Computed values

## the gas-phase dissociative electron attachment e⁻ + TeH(iPr) → TeH⁻ + iPr
r²SCAN-D4//ωB97X-D3(BJ) results
remark: not checked against measurements
0 K thermochemical threshold energy: -0.16 eV

## the gas-phase dissociative electron attachment e⁻ + SiOFBr → SiOBr + F⁻
B2GP-PLYP-D3(BJ)//ωB97X-D3(BJ) results
remark: not checked against measurements
0 K thermochemical threshold energy: 2.64 eV

## dissociative (e,2e) ionization of gas-phase W(CO)<sub>4</sub> to CO⁺ and neutral W(CO)<sub>3</sub>
B2GP-PLYP-D3(BJ)//ωB97X-D3(BJ) results
remark: not checked against measurements
0 K thermochemical threshold energy: 16.01 eV

## gas-phase dissociative electron attachment e⁻ + Nb(NtBu)F2 → Nb(NtBu)F⁻ + F
B2GP-PLYP-D3(BJ)//ωB97X-D3(BJ) results
remark: not checked against measurements; a ground state's spin is unsure
0 K thermochemical threshold energy: 5.36 eV

## gas-phase dissociative electron attachment e⁻ + Mo(vinyl)F5 → Mo(vinyl)F4 + F⁻
r²SCAN-D4//ωB97X-D3(BJ) results
remark: not checked against measurements
0 K thermochemical threshold energy: 0.25 eV

## electron-impact fragmentation of HNO<sub>3</sub> gas into the positive ion NO<sub>2</sub>⁺ and the negative ion OH⁻, parent molecule: nitric acid
B2GP-PLYP-D3(BJ)//ωB97X-D3(BJ) results
remark: not checked against measurements
0 K thermochemical threshold energy: 9.69 eV

## RuH(PF<sub>3</sub>)<sub>3</sub>⁻ + PF<sub>3</sub> channel of dissociative attachment to RuH(PF<sub>3</sub>)<sub>4</sub> in the gas phase
PBE0-D3(BJ)//ωB97X-D3(BJ) results
remark: not checked against measurements
0 K thermochemical threshold energy: -0.95 eV

## Cl-loss channel forming MoCl(NH<sub>2</sub>)⁻ in DEA to gaseous MoCl<sub>2</sub>(NH<sub>2</sub>)
CCSD(T)//ωB97X-D3(BJ) results
remark: not checked against measurements; a ground state's spin is unsure
0 K thermochemical threshold energy: 2.96 eV

## the gas-phase dissociative ionization e⁻ + SiOF2 → SiF2 + O⁺ + 2 e⁻
r²SCAN-D4//ωB97X-D3(BJ) results
remark: not checked against measurements
0 K thermochemical threshold energy: 19.11 eV

## dipolar dissociation (DD) channel e⁻ + AlHCl2 → H⁻ + [AlCl2]⁺ + e⁻ (gas phase)
r²SCAN-D4//ωB97X-D3(BJ) results
remark: not checked against measurements
0 K thermochemical threshold energy: 10.66 eV

## NiPr<sub>2</sub>⁻ + Si<sub>2</sub>H<sub>5</sub> channel of dissociative attachment to Si<sub>2</sub>H<sub>5</sub>(NiPr<sub>2</sub>) in the gas phase, parent molecule: (diisopropylamino)disilane
CCSD(T)//ωB97X-D3(BJ) results
remark: not checked against measurements
0 K thermochemical threshold energy: 2.83 eV

## gas-phase dissociative ionization e⁻ + SnMeI2 → SnI2 + CH3⁺ + 2 e⁻
PBE0-D3(BJ)//ωB97X-D3(BJ) results
remark: not checked against measurements
0 K thermochemical threshold energy: 11.11 eV

## gas-phase Pt(CO)(OH<sub>2</sub>)⁺ production via e⁻ + Pt(CO)<sub>2</sub>(OH<sub>2</sub>) → Pt(CO)(OH<sub>2</sub>)⁺ + CO + 2e⁻
CCSD(T)//ωB97X-D3(BJ) results
remark: not checked against measurements
0 K thermochemical threshold energy: 9.04 eV

## polar dissociation of an isolated HfF<sub>2</sub>Cl<sub>2</sub> molecule to HfFCl<sub>2</sub>⁺ and F⁻ by electron impact
CCSD(T)//ωB97X-D3(BJ) results
remark: not checked against measurements
0 K thermochemical threshold energy: 11.44 eV

## dipolar dissociation (DD) channel e⁻ + IrHCl3 → H⁻ + [IrCl3]⁺ + e⁻ (gas phase)
r²SCAN-D4//ωB97X-D3(BJ) results
remark: not checked against measurements; a ground state's spin is unsure
0 K thermochemical threshold energy: 11.18 eV

## gas-phase dissociative ionization e⁻ + ZrCpMe2 → ZrMe2⁺ + Cp + 2 e⁻
B2GP-PLYP-D3(BJ)//ωB97X-D3(BJ) results
remark: not checked against measurements
0 K thermochemical threshold energy: 10.86 eV

## production of OH⁻ plus InF by dissociative attachment of a free electron to vapor-phase InF(OH)
PBE0-D3(BJ)//ωB97X-D3(BJ) results
remark: not checked against measurements
0 K thermochemical threshold energy: -0.09 eV

## dissociative electron attachment to gas-phase SeCl<sub>2</sub> yielding Cl⁻ and SeCl
ωB97M-V//ωB97X-D3(BJ) results
remark: not checked against measurements
0 K thermochemical threshold energy: -1.13 eV

## F-loss channel forming SeF<sub>2</sub>⁻ in DEA to gaseous SeF<sub>3</sub>
PBE0-D3(BJ)//ωB97X-D3(BJ) results
remark: not checked against measurements
0 K thermochemical threshold energy: 0.60 eV

## the gas-phase dissociative electron attachment e⁻ + Hdmae → (CH3)2NCHCH2OH⁻ + H, parent molecule: 2-dimethylaminoethanol
r²SCAN-D4//ωB97X-D3(BJ) results
remark: not checked against measurements
0 K thermochemical threshold energy: 3.52 eV

## e + SiF<sub>2</sub>Cl<sub>2</sub> → F + SiFCl<sub>2</sub>+ + 2e (dissociative ionization, gas phase)
ωB97M-V//ωB97X-D3(BJ) results
remark: not checked against measurements
0 K thermochemical threshold energy: 14.82 eV

## gas-phase ion-pair formation e⁻ + tBu-amd → (CH3)2CNC(CH3)NC(CH3)3⁺ + CH3⁻ + e⁻, parent molecule: the neutral radical of the N,N'-di-tert-butylacetamidinato ligand
r²SCAN-D4//ωB97X-D3(BJ) results
remark: not checked against measurements
0 K thermochemical threshold energy: 8.10 eV

## the gas-phase ion-pair formation e⁻ + PtOBr2 → PtBr2⁺ + O⁻ + e⁻
B2GP-PLYP-D3(BJ)//ωB97X-D3(BJ) results
remark: not checked against measurements; a ground state's spin is unsure
0 K thermochemical threshold energy: 11.14 eV

## gas-phase dissociative ionization e⁻ + TeCl(OEt) → TeCl⁺ + OEt + 2 e⁻
ωB97M-V//ωB97X-D3(BJ) results
remark: not checked against measurements; a structure keeps a stray imaginary mode
0 K thermochemical threshold energy: 11.03 eV